wurtzite Al0.67Sc0.33N(0001) grown on Pt(111) and capped with W(110), under short-circuit conditions, 8 cation planes thick, ordered alloy with zigzag chains of the rarer cation, fcc Pt and bcc W strained to fit the film, abrupt single-domain model, polarized away from the top interface, at the interface that the polarization points away from | r²SCAN+rVV10 (remark: not checked against measurements; an electrode reconstructed) | Sc(film)–W(electrode) contacts per unit interface area: 15.7 per nm² | shortest Sc(film)–W(electrode) distance: 2.71 Å | average Sc(film)–W(electrode) bond length: 3.31 Å